r2SCAN+rVV10 run on Tl2UGeTe4 (P2/m) finished: shortest Ge–Te distance = 3.01 Å, shortest U–Te distance = 3.02 Å, shortest Tl–Te distance = 3.40 Å
r2SCAN+rVV10 run on Mn2TaSe6 (C2/m) finished: shortest Mn–Se distance = 2.47 Å, shortest Ta–Se distance = 2.56 Å
DFT-r2SCAN run on Na3Sr7Pt2 (Cmmm) finished: shortest Sr–Pt distance = 2.94 Å, Na–Na nearest-neighbor distance = 4.05 Å, shortest Na–Sr distance = 4.14 Å
DFT-r2SCAN run on Ca3Ni2P3 (Cmcm) finished: shortest Ni–P distance = 2.25 Å, shortest Ca–P distance = 2.80 Å, shortest Ca–Ni distance = 2.94 Å